First-principles data

We ran PBEsol on Mg randomly substituted for W in W (space group Im-3m) (12.0 per 100 lattice sites) and found that its smallest nearest-neighbour separation between magnesium atoms is 2.70 Å, its shortest Mg–W distance is 2.71 Å and its smallest nearest-neighbour separation between tungsten atoms is 2.57 Å.